Calculated properties

[r2SCAN+rVV10] Na₂Si₂O₅ in non-crystalline form, reaction Si-O + HF → Si-F + H-O of one molecule with one Si-O bond, one representative site, d(Si–O) = 1.67 Å, ∠Si–O–Si = 128°, attacked Si bound to 4 O, leaving O to 2 Si (remark: a learned potential made the glass; other bonds change too; the highest of 2 saddles; rough, as the saddle's unstable mode wasn't resolved): change in zero-point energy from the isolated gas molecule and empty glass to the transition state = 0.08 eV
[r2SCAN+rVV10] GaF3(01-12) at its fivefold site, ligand transfer F* + BCl3 → Cl* + BFCl2, which hands Cl to a top Ga atom (originally bonded to 5 F; already with 2 Cl in place of as many F), 2.01 nm² cell (remark: other bonds change too; the saddle covers only a later part of the step): change in zero-point energy from the separated reactants to the transition state = 0.01 eV
[r2SCAN+rVV10] TiO₂ in non-crystalline form, reaction Ti-O + CH3OH → Ti-OCH3 + H-O of one molecule with one Ti-O bond, one site picked for a low-lying product, d(Ti–O) = 1.93 Å, ∠Ti–O–Ti = 155°, attacked Ti bound to 5 O, leaving O to 2 Ti (remark: a learned potential made the glass; other bonds change too; the attacked bond doesn't fully break; includes a lasting rearrangement of the glass): change in zero-point energy from the isolated gas molecule and empty glass to the transition state = -0.01 eV, ΔE_ZPE for the reaction (starting from the free gas and the empty glass) = 0.09 eV
[r2SCAN+rVV10] amorphous HfSiO4, reaction Si-O + HBr → Si-Br + H-O of one molecule with one Si-O bond, at one 1.62 Å bond picked as typical, with the attacked Si bonded to 4 O, and the leaving O to 2 Si at an angle of 138° to the bond (remark: a learned potential made the glass; rough, as the saddle's unstable mode wasn't resolved): change in zero-point energy from the isolated gas molecule and empty glass to the transition state = 0.09 eV
[r2SCAN+rVV10] hydroxylated rutile SnO2(110), with 4.7 terminal OH and 4.7 bridging OH per nm², etch step *Sn + *OH + HCl(g) + H2O(g) → *Sn-Cl + H2O(g) + H2O(g) (HCl turning OH into H2O, with H2O as the proton's relay), 1.29 nm² cell (remark: sensitive to the slab's thickness): vibrational zero-point correction to the saddle-point energy relative to the infinitely separated reactants = 0.23 eV, E_coads(with ZPE) − E_coads(without ZPE) for both molecules before reaction = 0.17 eV, ZPE correction to the reaction energy (separated reactants → separated products) = 0.04 eV
[r2SCAN+rVV10] GeO₂ in non-crystalline form, reaction Ge-O + HBr → Ge-Br + H-O of one molecule with one Ge-O bond, local geometry of one site selected for a low transition state: Ge–O 1.75 Å, Ge–O–Ge 127°, 4 O nearest neighbours at the attacked Ge, 2 Ge at the leaving O (remark: a learned potential made the glass; the highest of 2 saddles): change in zero-point energy from the isolated gas molecule and empty glass to the transition state = 0.02 eV
[r2SCAN+rVV10] fluorinated bixbyite In2O3(111), with 3.4 F per nm², ligand transfer F* + AlH(CH3)2 → H* + AlF(CH3)2, which hands H to a top In atom (originally bonded to 3 O and 3 F), 1.78 nm² cell: change in zero-point energy from the separated reactants to the transition state = 0.06 eV, ZPE correction to the reaction energy (separated reactants → separated products) = -0.01 eV
[r2SCAN+rVV10] amorphous SiO₂ with one OH group per six Si atoms (Si₃₆O₇₅H₆ model), reaction Si-OH + H2S → Si-SH + H2O of one molecule with one Si-OH bond, single site chosen for low TS energy, bond length: 1.61 Å, attacked Si coordination: 4 O, leaving O coordination: 1 H + 1 Si, bond angle at that O: 119° (remark: the glass is a bond-switching model; the highest of 2 saddles): change in zero-point energy from the isolated gas molecule and empty glass to the transition state = 0.03 eV
[r2SCAN+rVV10] As₂Se₃ in non-crystalline form, reaction As-Se + HF → As-F + H-Se of one molecule with one As-Se bond, one representative site, d(As–Se) = 2.41 Å, ∠As–Se–As = 94°, attacked As bound to 3 Se, leaving Se to 2 As (remark: a learned potential made the glass; the highest of 2 saddles): change in zero-point energy from the isolated gas molecule and empty glass to the transition state = -0.02 eV
[r2SCAN+rVV10] β-Si₃N₄(0001) with 6.0 × 10¹⁴ NH₂/cm² and 6.0 × 10¹⁴ NH/cm², etch step (*N)2(*NH)Si(SH) + HF(g) + H2O(g) → (*N)2SiF(SH) + *NH2 + H2O(g) (HF breaking the Si-N back bond (to *NH), with H2O as the proton's relay), cell area 1.50 nm²: vibrational zero-point correction to the saddle-point energy relative to the infinitely separated reactants = 0.23 eV
[r2SCAN+rVV10] hydroxylated (101) surface of α-cristobalite SiO₂, 4.9 OH nm⁻², all single silanols, reaction O-AlMeCl* + OH → O-AlCl(OH)* + Me (ligand's substitution by a radical; following O-H* + AlMe2Cl → O-AlMeCl* + CH4; the grafted Al is bonded to one O and one OH of the surface), 1.63 nm² supercell (remark: the saddle may be that of another motion): ZPE contribution to the saddle-point energy relative to the separated reactants = 0.08 eV
[r2SCAN+rVV10] carbon-doped oxide (SiCOH) with one CH3 for every three Si (amorphous Si₃₀C₁₀O₅₅H₃₀ model), reaction Si-O + CH3OH → Si-OCH3 + H-O of one molecule with one Si-O bond, local geometry of one site selected for a low transition state: Si–O 1.62 Å, Si–O–Si 122°, 4 O nearest neighbours at the attacked Si, 2 Si at the leaving O (remark: the glass is a bond-switching model; a higher saddle may lie on the way): change in zero-point energy from the isolated gas molecule and empty glass to the transition state = -0.04 eV